Calculated properties

one Pb atom on free-standing monolayer h-BN with a Stone-Wales defect, where it lands from above by r²SCAN+rVV10 (remark: the atom heals the defect) → QB(Pb) 1.14 e, local magnetic moment on the Pb atom from Hirshfeld partitioning 0.00 μ_B, total spin magnetic moment 0 μ_B, nearest-neighbor Pb–N distance 2.16 Å
extra Pb atom in fluorosilicate glass (SiOF) with 7% F, charge q = +1, average of all cells by r2SCAN (remark: the glass is a bond-switching model) → Q_Bader(Pb) at the saddle point of the migration path 0.88 e, transition-state total magnetic moment for migration 1 μ_B, nearest-neighbor distance of Pb at the transition state of migration 2.44 Å, glass strain energy at the top of the migration barrier 0.96 eV
Ge (space group Fd-3m), Pb on Ge's site at the extrinsic stacking fault on (111), charge 0 by r²SCAN (VASP) → net atomic charge of Pb from Bader analysis, site nearest the fault plane 0.1 e, closest lead–germanium contact at the position nearest the plane of the fault 2.635 Å, distance of the Pb atom from its nominal position when occupying the site nearest the fault plane 0.00 Å, Bader charge on Pb in the bulk-like region far from the fault 0.1 e, d_min(Pb–Ge) far from the fault 2.640 Å, Pb off-site displacement (far from the fault plane) 0.00 Å
excess Pb atom dissolved in porous OSG (SiCOH) at two methyl groups per three Si, charge +1 e, most stable site in each amorphous cell, cell-averaged by r2SCAN (remark: the glass is a bond-switching model) → QB(Pb) 0.84 e, total spin magnetic moment 1 μ_B